Computed values

## a-SiO₂ with 1.4 free OH/nm², ligand transfer O* + CF4 → O-CF3* + F*, which hands F to a top Si atom (originally bonded to 4 O), periodic surface cell, 1.45 nm² in area
rev-vdW-DF2//r²SCAN+rVV10 results
remark: not checked against measurements; one patch of a glass that a learned potential made; the site is in a strained three-membered ring; the surface is metastable, as it has a lower form
E_ads of the reactant prior to reaction (more negative = stronger binding): -0.21 eV
reaction energy from the separated reactants to the product: -0.95 eV
reaction energy from the separated reactants to the product, at the best site found: -1.76 eV